We ran r2SCAN on Ga replacing Si (site 1 of 2) in two-layer pseudowollastonite (CaSiO3) (sublattice concentration 1/6) and found that its total spin moment per cell is 1 μ_B and its max. atomic spin moment ms is 0.251 μ_B.